Computed values

a free-standing (100) film of 8 cation layers cut from tetragonal (P42/nmc) HfO2, indexed on a 3.6 × 3.6 × 5.2 Å cell, at -1.5% biaxial strain, bare by PBEsol on r2SCAN+rVV10 geometries (remark: not checked against measurements; the film left that phase as it relaxed, and what it became depends on the search) → excess energy per surface area (mean of both faces, relative to the equally strained crystal) 1.231 J/m², energy relative to the bulk monoclinic (P21/c) phase without strain 491.3 meV per cation, magnitude of the difference between its faces' vacuum levels 0.00 eV